Calculated properties

## CoSi2, open step along [11-2] on the (111) surface, fluorite structure, unreconstructed, terrace ending in a whole Si-Co-Si layer, one layer high, from the vicinal (132) surface with terraces 7.5 Å wide, third lowest-energy edge termination in PBEsol at midway chemical potentials, whose least coordinated atom is Co with 4 neighbours, with 1 fewer Si atom per period than the crystal and its terraces would have
r2SCAN+rVV10 on rescaled PBEsol geometries results
remark: this method missed its lab check
step formation energy per period at chemical potentials midway between the elemental limits: 2232 meV
ledge energy per unit length at the centre of the chemical potential window set by the pure elements: 343.4 meV/Å
step energy per repeat unit under Co-rich conditions (Δμ_Co = 0 relative to elemental Co): 1908 meV
step energy per repeat unit under Si-rich conditions (Δμ_Si = 0 relative to elemental Si): 2556 meV

## WSi2, step along [1-10] on the (110) surface, C11b structure, unreconstructed, one layer high, from the vicinal (2 2 -1) surface with terraces 15.6 Å wide, lowest-energy edge termination in PBEsol at midway chemical potentials, whose least coordinated atom is Si with 5 neighbours, with 1 more Si atom per period than the crystal and its terraces would have
LDA on rescaled PBEsol geometries results
remark: the same calculation in r2SCAN+rVV10 missed its lab check; not converged with the slab's thickness or the k-mesh; the unreconstructed terrace may be unstable against steps
step formation energy per period at chemical potentials midway between the elemental limits: -78 meV
ledge energy per unit length at the centre of the chemical potential window set by the pure elements: -17.2 meV/Å
step energy per repeat unit under W-rich conditions (Δμ_W = 0 relative to elemental W): 246 meV
step energy per repeat unit under Si-rich conditions (Δμ_Si = 0 relative to elemental Si): -402 meV